Ge [Fd3̄m], in tension along [110], other stresses relaxed
functional: r2SCAN meta-GGA
transverse strain (along [001], at 1% tensile strain): -0.3 %
transverse strain (along [001], at 2.5% tensile strain): -0.9 %
transverse strain (along [001], at 5% tensile strain): -1.8 %
transverse strain (along [001], at 7.5% tensile strain): -2.7 %
transverse strain (along [001], at 10% tensile strain): -3.8 %
transverse strain (along [001], at 12.5% tensile strain): -4.8 %

Si [Fd-3m], ordered alloy with B on 1 of 8 Si sites, neutral Si7B cell of symmetry P-43m, in tension along [111], other stresses relaxed
functional: r2SCAN meta-GGA
transverse strain (perpendicular to the load and to [1-10], at 1% tensile strain): -0.3 %
transverse strain (perpendicular to the load and to [1-10], at 2.5% tensile strain): -0.6 %
transverse strain (perpendicular to the load and to [1-10], at 5% tensile strain): -1.3 %
transverse strain (perpendicular to the load and to [1-10], at 7.5% tensile strain): -1.8 %
transverse strain (perpendicular to the load and to [1-10], at 10% tensile strain): -2.1 %
transverse strain (perpendicular to the load and to [1-10], at 12.5% tensile strain): -2.4 %